Simulation summary

TaFeGe [No. 186] was studied in r²SCAN, where its net magnetic moment equals 0.52 μB per atom.
The (10-10) surface of AuIn [P63/mmc] (7.4 Å film) was studied in r²SCAN (remark: doubtful), where its work function equals 3.98 eV.
BaLaAu4 [No. 119] was studied in r²SCAN, where its density of states within about 0.4 eV of the Fermi level equals 0.497 states/eV per atom.
A two-dimensional crystal of WV3Se8 was studied in GGA-PBEsol, where its density of states within about 0.4 eV of the Fermi level equals 0.537 states/eV per atom, its spin polarisation near the Fermi level equals 4.33 % and its largest spin moment on one atom equals 0.722 μB.
Within GGA-PBEsol, a Mn_W center (next to 8 W) in NbW3Mo2 [No. 123] (1 in 12) is found to have a density of states within about 0.4 eV of the Fermi level of 0.565 states/eV per atom, a spin polarisation near the Fermi level of 9.14 %, a net spin moment of the cell of 0.824 μB and a largest spin moment on one atom of 1.043 μB.
Zn substituting for Pt in Pt2Al3 [P-3m1] (5.56% Zn) was studied in GGA-PBEsol, where its density of states within about 0.4 eV of the Fermi level equals 0.179 states/eV per atom.
A neutral F vacancy in AlSeO4F [P-1] (28-atom cell) was studied in optPBE-vdW (remark: doubtful: the cell, or its vacuum, may be too small for this result), where its largest spin moment on one atom equals 0.264 μB.
Within GGA-PBEsol, the (11-20) NaLiZnTe2 surface [No. 156] (8.8 Å film) is found to have an ionization potential of 4.99 eV.
Within DFT-LDA, a neutral Ge vacancy (site 3 of 6) in SnGe6 [R-3m] (42-atom cell) is found to have a density of states within about 0.4 eV of the Fermi level of 0.174 states/eV per atom.
A potassium atom occupying a titanium lattice site in γ-titanium aluminide (on 1 of 16 sublattice sites) was studied in r²SCAN, where its substitution energy equals 4.62 eV.
the (101) Sr3Ca4 surface [No. 139] (9.0 Å film) was studied in r²SCAN, where its calculated band gap equals 0.00 eV.
Within DFT-LDA, indium antimonide-IV [No. 63] (remark: doubtful: it includes the strain energy of another functional's geometry) is found to have a formation energy of -0.02 eV per atom. As measured, InSb (F-43m) has a formation enthalpy of -7.44 kcal/mol (298 K).
Within N12, FePd8CuNi [Cm] is found to have a density of states within about 0.4 eV of the Fermi level of 1.206 states/eV per atom, a spin polarisation near the Fermi level of -34.16 % and a largest spin moment on one atom of 3.146 μB.
Within r²SCAN, Mg6Bi2N [Fm-3m] is found to have a lattice constant a of 9.012 Å, a density of 5.244 g/cm³, a mean distance to the nearest neighbour of 2.406 Å and a shortest distance between two atoms of 2.182 Å.
A neutral V_Ca center (12-fold site) in Ca2Pd3Sb4 [No. 139] (36-atom cell, from the pure elements) was studied in r²SCAN, where its formation energy equals 3.42 eV.
Within HSE, CoNiCu4 [No. 8] is found to have a net magnetic moment of 0.48 μB per atom.